Experimentally, CdI2 (hexagonal) has a formation enthalpy of -203.3 kJ/mol (298 K). We ran PBE+D3 on 6H-CdI2 (P3m1) and found that its formation energy is -0.95 eV per atom. We ran HSE03 on Sr4ZrTi3O12 (Pmmm) (at 2 GPa) and found that its calculated bandgap is 3.20 eV. We ran Stillinger-Weber (force field) on Zn₂SSe (P3m1) (+4.5% uniaxial strain along [11-20]) and found that its atomic volume is 21.8 Å³ per atom. When Ga₂In₂SSe₃ (R3m) (-0.8% biaxial strain in the (0001) plane) is calculated with PBE+D3(BJ), the atomic volume is 25.7 Å³ per atom. When ZnSiO₃ (C2/m) (-0.75% uniaxial strain along [010]) is calculated with PBEsol, the ΔE vs. the undeformed cell is 0.598 meV/atom and the uniaxial stress (+ tensile, − compressive) is -2.277 GPa. When CuCo (P4/nmm) is calculated with PET-OMat-S (machine-learned potential), the atomic volume is 11.3 Å³ per atom. When InGa2AlO6 (Cm) (-2% uniaxial strain along [001]) is calculated with MACE-MPA-0 (machine-learned potential), the ΔE vs. the undeformed cell is 3.041 meV/atom and the uniaxial stress (+ tensile, − compressive) is -4.255 GPa. When MgGeN₂ (R3m) is calculated with PBE, the atomic volume is 12.3 Å³ per atom. Measurements on unstrained Cr2MgO4 (phase not stated) find an ordered moment of 2.63 μB (for Cr, 4.2 K). We ran PBE on Cr₂MgO₄ (Cmc2₁) (-0.5% uniaxial strain along [001]) and found that its maximum atom-resolved spin moment is 2.285 Bohr magnetons, its ΔE vs. the undeformed cell is 0.222 meV/atom and its uniaxial stress (+ tensile, − compressive) is -1.382 GPa. We ran PBE on Ag₄NaBr₅ (C2/m) (+0.8% biaxial strain in the (001) plane) and found that its CBM effective mass is 0.22 m_e. When GeSc₂S₄ (I4̄m2) is calculated with PBEsol, the volumetric mass density is 3.469 g cm⁻³, the mean nearest-neighbour (NN) spacing is 2.534 angstrom, the lattice parameter a is 5.189 angstrom, the cell parameter along the c axis is 10.34 angstrom and the ⟨d⟩ from the Sc site to its 6 NNs is 2.571 angstrom. When AlGaN₂ (P3m1) is calculated with r²SCAN, the calculated direct gap Eg,dir is 3.058 eV.